Simulation summary

| Formula | Symmetry | System | Functional | Density of states within about 0.4 eV of the Fermi level [states/eV per atom] |
|---|---|---|---|---|
| A15 V3Sn | Pm-3n | - | SCAN+rVV10 | 1.252 |
| monoclinic TaMo3S4Se4 | Pm | - | rev-vdW-DF2 | 0.309 |
| trigonal ScCu8Sn3 | P3m1 | neutral Cu vacancy defect (v(Cu)) (site 4 of 4), 36 atoms per supercell | HISS | 0.273 |
| orthorhombic Sc5Co2Ag | Fmmm | - | DFT-HSE06 | 0.731 |